[RPBE] Cu3Au-type HfRh₃, at 8 gigapascals: density of states within about 0.2 eV of the Fermi energy = 0.894 states/eV per atom, avg. Fermi velocity v_F = 4.253 10⁵ m/s
[DFT-PBE] SrCaRu₂O₆ (I4̄2m), under uniaxial strain of -1.5% in the [100] direction: density of states within about 0.2 eV of the Fermi energy = 0.448 states/eV per atom, spin polarization ratio near the Fermi energy = -45.62 %, highest spin magnetic moment among all atomic sites = 1.334 μB, strain-induced change in total energy = 1.470 meV per atom, stress along the uniaxial loading direction (positive for tension) = -2.481 GPa
[DFT-PBEsol] Sc₂AlP₃ (P6̄m2), at 5 gigapascals: density of states within about 0.2 eV of the Fermi energy = 0.194 states/eV per atom
[DFT-PBE] AgCu2Ge (Pm): density of states within about 0.2 eV of the Fermi energy = 0.280 states/eV per atom
[TPSS] WTiO₄ (Cmmm): density of states within about 0.2 eV of the Fermi energy = 0.587 states/eV per atom
[DFT (LDA)] NbTe₂ (P6₃/mmc): density of states within about 0.2 eV of the Fermi energy = 0.800 states/eV per atom
[optB88-vdW] W4PI (P4mm) (remark: doubtful): density of states within about 0.2 eV of the Fermi energy = 0.631 states/eV per atom
[PBE+D3(BJ)] Pt₃Se₄Te₂ (P3m1): density of states within about 0.2 eV of the Fermi energy = 0.316 states/eV per atom
[DFT-PBEsol] NaAsTe2 (P4/mbm): density of states within about 0.2 eV of the Fermi energy = 0.739 states/eV per atom
[DFT-r2SCAN] Bi₂TiAlO₆ (Fm3̄m), at 3 gigapascals (remark: doubtful): density of states within about 0.2 eV of the Fermi energy = 0.337 states/eV per atom
[vdW-DF-cx] ScVTe₄ (P6̄m2): density of states within about 0.2 eV of the Fermi energy = 0.589 states/eV per atom, spin polarization ratio near the Fermi energy = -2.53 %, highest spin magnetic moment among all atomic sites = 0.910 μB
[DFT-PBEsol] MnFeCo (I4mm), uniaxial [100] strain of +2%, laterally clamped: density of states within about 0.2 eV of the Fermi energy = 1.103 states/eV per atom, avg. Fermi velocity v_F = 2.699 10⁵ m/s, highest spin magnetic moment among all atomic sites = 2.425 μB, strain-induced change in total energy = 3.382 meV per atom
[DFT-PBEsol] CdZn₃ (Pmm2): density of states within about 0.2 eV of the Fermi energy = 0.269 states/eV per atom, avg. Fermi velocity v_F = 10.98 10⁵ m/s
[MS2] PtNi3Si4 (Pm): density of states within about 0.2 eV of the Fermi energy = 0.263 states/eV per atom
[PBE+D3(BJ)] GaB₃N₃Sb (Pmm2): density of states within about 0.2 eV of the Fermi energy = 0.117 states/eV per atom
[WC] PdMoTe₄ (P3̄m1), fixed PtMoTe₄ cell: density of states within about 0.2 eV of the Fermi energy = 0.628 states/eV per atom
[DFT-PBE] Sb₂GaP₃ (P6̄m2): density of states within about 0.2 eV of the Fermi energy = 0.371 states/eV per atom
[DFT-PBE] SnSi₂ (Fm3̄m): density of states within about 0.2 eV of the Fermi energy = 0.602 states/eV per atom, avg. Fermi velocity v_F = 10.49 10⁵ m/s, structural energy difference relative to the I4̄m2 form = 592.6 meV per atom
[LAK] NiAs-type TiS, under uniaxial strain of -1.5% in the [112̄0] direction: density of states within about 0.2 eV of the Fermi energy = 0.572 states/eV per atom, strain-induced change in total energy = 1.398 meV per atom, stress along the uniaxial loading direction (positive for tension) = -2.180 GPa
[DFT-r2SCAN] La₂NiSiTe₆ (P4/mmm), at 5 gigapascals: density of states within about 0.2 eV of the Fermi energy = 0.483 states/eV per atom
[r²SCAN+rVV10] TaVS₂Se₂ (P3m1), fixed TaReS₂Se₂ cell: density of states within about 0.2 eV of the Fermi energy = 0.442 states/eV per atom, spin polarization ratio near the Fermi energy = 13.76 %, highest spin magnetic moment among all atomic sites = 1.064 μB
[DFT-PBE] WTiCN (P2/m): density of states within about 0.2 eV of the Fermi energy = 0.518 states/eV per atom
[DFT-PBEsol] TaVN2 (P-6m2), at 3 GPa: density of states within about 0.2 eV of the Fermi energy = 0.093 states/eV per atom
[DFT-r2SCAN] Fe₂C (Pnnm), ε_biax = +3% in the (100) plane: density of states within about 0.2 eV of the Fermi energy = 0.555 states/eV per atom, spin polarization ratio near the Fermi energy = -69.19 %, highest spin magnetic moment among all atomic sites = 2.054 μB